Simulation summary

Task: estimate the r²SCAN result for tetragonal HfZrMoAu in P4mm.
Answer: D(E) averaged from about 0.2 eV below to about 0.2 eV above E<sub>F</sub> 0.720 states/eV per atom, average Fermi velocity 4.293 10⁵ m/s, direction-averaged Drude plasma frequency 4.751 eV, Drude plasma frequency for light polarized in the basal plane 4.694 eV, c-axis Drude plasma frequency 4.863 eV and orientationally averaged ρλ figure of merit 10.91 10⁻¹⁶ Ω m²

Task: estimate the WC result for trigonal Ag<sub>3</sub>In<sub>2</sub> in P-3m1.
Answer: D(E) averaged from about 0.2 eV below to about 0.2 eV above E<sub>F</sub> 0.267 states/eV per atom

Q: What does DFT-LDA give for trigonal ordered Sn<sub>0.5</sub>Ge<sub>1.5</sub>C in P3m1 (ε<sub>biax</sub> = -1.6% in the (0001) plane)?
A: The D(E) averaged from about 0.2 eV below to about 0.2 eV above E<sub>F</sub> is 0.166 states/eV per atom.

Q: What does GGA-PBEsol give for tetragonal TiRuCu<sub>2</sub> in P4/mmm?
A: The D(E) averaged from about 0.2 eV below to about 0.2 eV above E<sub>F</sub> is 0.271 states/eV per atom, the average Fermi velocity is 3.068 10⁵ m/s, the polycrystalline shear modulus in the Voigt-Reuss-Hill approximation is 86.24 GPa, the modulus of elasticity (Hill average) is 226.3 GPa, the single-crystal elastic constant C11 is 273.1 GPa and the single-crystal elastic constant C12 is 201.6 GPa.

Q: What does DFT-LDA give for orthorhombic TiNbGe<sub>4</sub> in F222?
A: The D(E) averaged from about 0.2 eV below to about 0.2 eV above E<sub>F</sub> is 0.335 states/eV per atom.

Task: estimate the GGA-PBEsol result for tetragonal SrNiGeN in P4/nmm (remark: doubtful).
Answer: D(E) averaged from about 0.2 eV below to about 0.2 eV above E<sub>F</sub> 0.287 states/eV per atom

Q: What does TM give for Ca2CdSi in Fm-3m?
A: The D(E) averaged from about 0.2 eV below to about 0.2 eV above E<sub>F</sub> is 0.322 states/eV per atom and the average Fermi velocity is 4.636 10⁵ m/s.

Task: estimate the r²SCAN result for orthorhombic Ta<sub>2</sub>AlCo<sub>5</sub> in C222 (+2.4% [100] uniaxial strain).
Answer: D(E) averaged from about 0.2 eV below to about 0.2 eV above E<sub>F</sub> 0.545 states/eV per atom, spin polarization around the Fermi energy -33.94 %, largest single-site spin moment (m<sub>max</sub>) 1.606 μB, elastic strain energy 5.001 meV/atom and σ (uniaxial, tension positive) 5.555 GPa

Q: What does BLYP give for orthorhombic Rh<sub>4</sub>GaAlSn<sub>2</sub> in Pmmm (cell parameters taken from Co<sub>4</sub>GaAlSn<sub>2</sub>)?
A: The D(E) averaged from about 0.2 eV below to about 0.2 eV above E<sub>F</sub> is 0.690 states/eV per atom.

Q: What does r2SCAN-L give for Sc2Ge in P63/mmc?
A: The D(E) averaged from about 0.2 eV below to about 0.2 eV above E<sub>F</sub> is 1.399 states/eV per atom.

Task: estimate the HISS result for tetragonal BaPdGe<sub>3</sub> in I4mm (-1% [110] uniaxial strain).
Answer: D(E) averaged from about 0.2 eV below to about 0.2 eV above E<sub>F</sub> 0.307 states/eV per atom, elastic strain energy 0.784 meV/atom and σ (uniaxial, tension positive) -1.113 GPa

Task: estimate the DFT-LDA result for hexagonal TiSeTe in P6<sub>3</sub>mc.
Answer: D(E) averaged from about 0.2 eV below to about 0.2 eV above E<sub>F</sub> 0.456 states/eV per atom

Q: What does rev-vdW-DF2 give for MgLaAu2Zn2 in No. 164?
A: The D(E) averaged from about 0.2 eV below to about 0.2 eV above E<sub>F</sub> is 0.594 states/eV per atom.

Q: What does optPBE-vdW give for rhombohedral Hf<sub>2</sub>V<sub>3</sub>Co in R-3m?
A: The D(E) averaged from about 0.2 eV below to about 0.2 eV above E<sub>F</sub> is 0.862 states/eV per atom.

Task: estimate the GGA-PBEsol result for monoclinic Au<sub>5</sub>Sn in C2/m.
Answer: D(E) averaged from about 0.2 eV below to about 0.2 eV above E<sub>F</sub> 0.270 states/eV per atom

Q: What does AM05 give for Hf2CrAuC in P4/mmm (at 4 GPa)?
A: The D(E) averaged from about 0.2 eV below to about 0.2 eV above E<sub>F</sub> is 0.689 states/eV per atom.

Q: What does HSE give for Zr6PtAl2 in P-62m?
A: The D(E) averaged from about 0.2 eV below to about 0.2 eV above E<sub>F</sub> is 0.757 states/eV per atom, the polycrystalline shear modulus in the Voigt-Reuss-Hill approximation is 59.51 GPa, the modulus of elasticity (Hill average) is 152.7 GPa, the single-crystal elastic constant C11 is 196.1 GPa, the single-crystal elastic constant C12 is 83.74 GPa and the single-crystal elastic constant C13 is 75.75 GPa.

Q: What does r²SCAN give for cubic LaCuSn in F-43m?
A: The D(E) averaged from about 0.2 eV below to about 0.2 eV above E<sub>F</sub> is 0.088 states/eV per atom, the polycrystalline shear modulus in the Voigt-Reuss-Hill approximation is 35.23 GPa, the modulus of elasticity (Hill average) is 90.51 GPa, the single-crystal elastic constant C11 is 149.3 GPa, the single-crystal elastic constant C12 is 30.34 GPa and the single-crystal elastic constant C44 is 24.46 GPa.

Q: What does v2-sregTM give for Zn5Cu4 in I4/mmm (at 16 GPa)?
A: The D(E) averaged from about 0.2 eV below to about 0.2 eV above E<sub>F</sub> is 0.206 states/eV per atom.

Q: What does LAK give for tetragonal CaAuCuGe<sub>2</sub> in I-4m2?
A: The D(E) averaged from about 0.2 eV below to about 0.2 eV above E<sub>F</sub> is 0.301 states/eV per atom.

Q: What does DFT-LDA give for tetragonal La<sub>2</sub>ScCu in P4mm (remark: doubtful)?
A: The D(E) averaged from about 0.2 eV below to about 0.2 eV above E<sub>F</sub> is 1.323 states/eV per atom.

Q: What does DFT-LDA give for hexagonal Cs<sub>3</sub>AgTe in P6<sub>3</sub>/m (remark: doubtful)?
A: The D(E) averaged from about 0.2 eV below to about 0.2 eV above E<sub>F</sub> is 0.334 states/eV per atom.

Task: estimate the GGA-PBEsol result for orthorhombic Ni<sub>3</sub>Cu<sub>2</sub>Ge in Cmmm.
Answer: D(E) averaged from about 0.2 eV below to about 0.2 eV above E<sub>F</sub> 0.412 states/eV per atom, polycrystalline shear modulus in the Voigt-Reuss-Hill approximation 76.21 GPa, modulus of elasticity (Hill average) 202.6 GPa, Poisson's ratio (Hill) 0.329, longitudinal sound velocity v<sub>l</sub> (polycrystalline) 5.654 km/s and aggregate shear-wave velocity V<sub>S</sub> 2.853 km/s

Task: estimate the DFT-LDA result for Mg3RhAg2 in P4/mmm.
Answer: D(E) averaged from about 0.2 eV below to about 0.2 eV above E<sub>F</sub> 0.287 states/eV per atom, polycrystalline shear modulus in the Voigt-Reuss-Hill approximation 44.02 GPa, modulus of elasticity (Hill average) 114.3 GPa, single-crystal elastic constant C11 144.2 GPa, single-crystal elastic constant C12 69.34 GPa and single-crystal elastic constant C13 80.29 GPa